DFT results

| crystal | space group | system | theory | remark | result |
|---|---|---|---|---|---|
| CH2N_ad → CH2_ad + N_ad on δ-Ni2Si (100) (Ni-terminated, axes b < a < c) | - | - | r2SCAN+rVV10//rev-vdW-DF2 | the same calculation in rev-vdW-DF2 missed its lab check | E_TS − E_IS, with the adsorbed reactant as initial state 1.39 eV |
| dissociative electron attachment to gas-phase AlCl2(OCH2CF3) yielding AlCl(OCH2CF3)⁻ + Cl | - | - | PBE0-D3(BJ)//ωB97X-D3(BJ) | not checked against measurements | 0 K thermochemical threshold energy 2.72 eV |
| OH-terminated α-cristobalite SiO2(101) bearing 4.9 single Si–OH groups per square nanometer | - | N atom (in C10H31N5Ta; bonded to 2 C and Ta; one of 4 alike) of reacted Ta(NMe2)5 (turned into C10H31N5Ta (with H from the slab, on O)), surface coverage 0.61 nm⁻² | r2SCAN+rVV10 | other products may be lower | N–C bond length 1.45 Å; N–Ta bond length 2.04 Å; height along the surface normal, measured from the adsorbate-free slab's topmost heavy atom 3.9 Å |
| clean Si(001)-2×1, calculated in a cell of four dimers | - | reaction SiH3CH3(g) → SiH2CH3* + H* (dissociative adsorption) at the two atoms of one dimer (bare Si and bare Si), 1.18 nm² cell | transition-state theory on RPBE//r2SCAN+rVV10 | r2SCAN+rVV10 missed its lab check on barriers | common logarithm of the barrier-crossing frequency per free site, in s⁻¹, from the gas at 1 Torr and 400 °C -0.7; common logarithm of the barrier-crossing frequency per free site, in s⁻¹, from the gas at 1 Torr and 600 °C -0.1; common logarithm of the barrier-crossing frequency per free site, in s⁻¹, from the gas at 1 Torr and 800 °C 0.3; common logarithm of the barrier-crossing frequency per free site, in s⁻¹, from the gas at 1 Torr and 1000 °C 0.7 |
| reaction MoH2Cp2* → MoH2(cyclo[CCHCHCHCH])(Cp)* + H* on Mo(110) precovered with 11.4 O per nm² | - | slab cell with a surface area of 1.75 nm² | r2SCAN+rVV10//rev-vdW-DF2 | the same calculation in rev-vdW-DF2 missed its lab check on clean surfaces' barriers; the layer has a lower arrangement that the search missed; the barrier may be far too high, as the path may not begin at the reactant's lowest pose; the layer rearranges into a higher form than its reference, and a lower one may exist; it binds differently on the clean surface | transition-state destabilization relative to the clean surface, both energies referenced to the gas (positive = less stable) 3.20 eV |
| gas-phase reaction SiCl2(OH)2 → SiCl2(OH) + OH | - | - | ωB97M-V//PBE0-D3(BJ) | not checked against measurements | bond dissociation energy at 298 K (as an enthalpy) 554.7 kJ mol⁻¹; ΔG_r at 298 K and 1 bar 503 kJ mol⁻¹; ΔG_r at 500 K and 1 bar 468 kJ mol⁻¹; ΔG_r at 700 K and 1 bar 433 kJ mol⁻¹ |
| gas-phase reaction CH3C(O)OH + cyclo[OSiH2OSiH2] → CH3C(O)OSiH2OSiH2OH | - | second reactant: a molecular model of a siloxane ring of two Si; surface modeled: silica | transition-state theory with Eckart tunneling on ωB97M-V//ωB97X-D3(BJ) | not checked against measurements; overstated, as the saddle lies below the reactants | log₁₀ reaction probability per collision (100 °C, high-pressure limit) -1.6; log₁₀ reaction probability per collision (200 °C, high-pressure limit) -2.4; log₁₀ reaction probability per collision (300 °C, high-pressure limit) -2.9; log₁₀ reaction probability per collision (400 °C, high-pressure limit) -3.3 |
| gas-phase reaction AlBrCl2 → AlBrCl + Cl | - | - | a collision-limit estimate on PBE0-D3(BJ) with Lindemann falloff | not checked against measurements | decadic logarithm of the maximum rate coefficient in s⁻¹ at 300 °C in 100 Pa of N2 -28.3 |
| bare tungsten(110) | - | reaction [C5H4N]* + Mo(PhEt)2 → [C5H4N]Mo(PhEt)* + PhEt (Mo(PhEt)2 = bis(ethylbenzene)molybdenum) at a full inhibitor layer of pyridine (bound by pyridine → C5H4N* + ½ H2; 4.7 per nm²), less one molecule per cell,, in-plane cell area 1.48 nm² | optB88-vdW//r2SCAN+rVV10 | not checked against measurements; a structure isn't fully relaxed; from a constrained structure, not a true saddle; the top may be a constrained point on the way into the layer | transition-state level, with the zero of energy at the separated reactants 1.74 eV |
| parallel bilayer WS2 on the sliding pathway with initial state AbA BcB and final state AbA CaC | - | in-plane lattice strained +4% along both axes, site letters run upward, cations lowercase and anions uppercase | optB86b-vdW | not checked against measurements | lattice constant set equal to that of the correspondingly strained monolayer 3.295 Å; shift in the vacuum electrostatic potential step, Δ(V_above − V_below) 142.6 mV; switchable vertical polarization in 2D (half the absolute difference in areal dipole density between the two states) 0.631 pC/m; 2D elastic tensor component C11 of one layer 112.7 N/m; 2D elastic tensor component C12 of one layer 24.2 N/m |
| Si0.5Ge0.5(100)-(2×1), with one Cl on each dimer atom versus amorphous SiO2 with 4.1 OH per nm² | - | initial uptake of AsH3 with no inhibitor, precursor at 10 Pa | transition-state theory on r2SCAN+rVV10 (no better than guessing on published processes) | this method missed its lab check on sticking probabilities; first steps on ideal surfaces, not a film's selectivity; one patch of a glass that a learned potential made; the limits are for a further step that takes 1 s or no time; the slab has a lower form; this approach missed its lab check on selectivity | lower bound on log10 of the ratio of the uptake rate on Cl-terminated SiGe to that on SiO2 at 400 °C 6.9; lower bound on log10 of the ratio of the uptake rate on Cl-terminated SiGe to that on SiO2 at 500 °C 6.0; lower bound on log10 of the ratio of the uptake rate on Cl-terminated SiGe to that on SiO2 at 600 °C 5.3; high end of the range of log10 uptake rate ratios for Cl-capped SiGe over SiO2 at 400 °C 10.8; high end of the range of log10 uptake rate ratios for Cl-capped SiGe over SiO2 at 500 °C 9.4; high end of the range of log10 uptake rate ratios for Cl-capped SiGe over SiO2 at 600 °C 8.3 |
| aqueous Si-Si cleavage reaction between HF and the Si(SiH3)2(OH)-SiH3 cluster model of silicon | - | no further explicit waters, etchant at 1 mol/L, direct path with no adduct | ωB97M-V/C-PCM//B3LYP-D4 | this method missed its lab check; the change with temperature is unreliable | log10 of the Eyring rate constant per bond (s⁻¹) at 80 °C and 1 M etchant -12.2 |
| HCN(a) → CN(a) + H(a) on RhAl(110)-Al/Rh | - | - | RPBE//rev-vdW-DF2 | not checked against measurements | reaction energy at infinite separation of the adsorbed species -0.27 eV |
| Mo(NH)Br2 adsorbed on the Mo/N-terminated (001) surface of β-Mo2N | - | - | RPBE//rev-vdW-DF2 | the same calculation in rev-vdW-DF2 missed its lab check; some starts fell apart, so it may be short-lived | E_form using solid Mo and HBr, NH3 and H2 gases as references -1.98 eV |
| scission of chemisorbed RuCl4 into adsorbed RuCl3 and adsorbed Cl on CsCl-type RuSi(110) with Ru/Si termination | - | - | r2SCAN+rVV10//rev-vdW-DF2 | the same calculation in rev-vdW-DF2 missed its lab check; may be bound too weakly, as this method favours another spin; further bonds break past the saddle | E_TS − E_IS, with the adsorbed reactant as initial state 0.35 eV; E_a,app (from the gas-phase reactant) -4.25 eV |
| elementary step *OH → *H + *O on the Co/Si-terminated (100) surface of CoSi | - | - | r2SCAN+rVV10//rev-vdW-DF2 | not checked against measurements; the energy of spin polarization is rev-vdW-DF2's; the slab's lower magnetic state isn't used | reaction energy at infinite separation of the adsorbed species 0.24 eV |
| CH3CH(CH2)OH on Ni(111) | - | - | rev-vdW-DF2 | - | shortest interfacial C–Ni bond, adsorbate C to surface Ni 1.96 Å; shortest interfacial O–Ni bond, adsorbate O to surface Ni 2.05 Å; longest C-C bond length in the adsorbate 1.52 Å; C–O bond length in the adsorbate 1.47 Å |
| Ag | Fm-3m, cubic | Ga on Ag's site at the top of the slip by 1/6[11-2] on (111) | r²SCAN | not checked against measurements | E_seg at the site nearest the fault plane, negative for binding -0.017 eV; change in fault energy per 1% of sites, estimated for a dilute random solid solution -0.4 mJ/m² |
| Fe(C6H4O2)(H2O)4⁺ (aq) | - | octahedral, sextet, ligand bound by 2 phenolic O; ligand, in any protonation state: catecholate | ωB97M-V/SMD//B3LYP-D4 with 12 explicit outer waters | a ligand is largely a radical, so the oxidation state is only formal | intrinsic atomic orbital charge summed over the explicit outer waters 0.28 e |
| RhSi(011) surface reaction SiI3OC(CH3)(CHC(CH3)(O)) → SiI2OC(CH3)(CHC(CH3)(O)) + I (all species adsorbed, Si termination, MnP prototype, axes b < a < c) | - | - | harmonic transition-state theory on r2SCAN+rVV10//rev-vdW-DF2 | the same calculation in rev-vdW-DF2 missed its lab check on barriers; a lower, chelated state may have been missed | log10(k_f/s⁻¹) at 200 °C 7.7; log10(k_f/s⁻¹) at 300 °C 8.7; log10(k_f/s⁻¹) at 400 °C 9.4 |
| wurtzite Al0.67Sc0.33N with germanium substituted on 12.5% of cation sites and a compensating cation-vacancy concentration of 4.17% of cation sites | - | zero stress, single Al24Sc16Ge6N48 SQS, monodomain state | r2SCAN+rVV10 | - | e33^clamped-ion -0.54 C/m²; piezoelectric tensor component e33, internal-displacement contribution 2.82 C/m²; frozen-ion elastic constant C33 373 GPa |
| 4H-SiC(0001) with 1 ML of OH atop the surface Si atoms | - | band of the O-H stretch of hydrogen-bonded OH bonded to Si (one mode per cell) at the reacting site after the step O-H* + SiMe3(NMe2) → O-SiMe3* + HNMe2, 1.0 nm² per periodic cell | GGA-PBEsol | an idealized termination; the product may have lower forms | mean internuclear distance r of the bonds taking part in the stretch 0.979 Å |
| short-circuited Mo(110)/Hf0.5Zr0.5O2(001)/Mo(110) capacitor with a polar Pca2_1 film | - | 8 cation planes thick, ordered alloy, bcc Mo strained to fit the film, abrupt single-domain model, polarization counted from cubic fluorite, with Ta in place of all the outermost cations and 1/2 O added for each outermost cation at its top interface, polarized toward the top interface | TASK on r2SCAN+rVV10 geometries | not checked against measurements | top-contact Schottky barrier for electrons minus that of the stoichiometric contact -0.15 eV |
| non-crystalline In-Zn oxide of metal composition In:Zn = 1:1 | - | O atom (bonded to 4 In; 2.89 Å from the defect) at an O vacancy holding two H (charge +2; as one H on metal and a hydroxyl; the missing O was bonded to 4 In; nearest metals In at 2.0 Å, In at 2.1 Å, In at 2.4 Å, In at 2.6 Å and In at 3.5 Å) | r²SCAN | not checked against measurements; a learned potential made the glass; without the cell's charged background, about 0.2 eV higher per unit of positive charge; with the core hole its sign may differ | initial-state chemical shift of the O 1s binding energy from its mean in the defect-free film -0.05 eV; O 1s binding energy shift in the initial-state approximation, relative to the same atom without the defect -0.02 eV |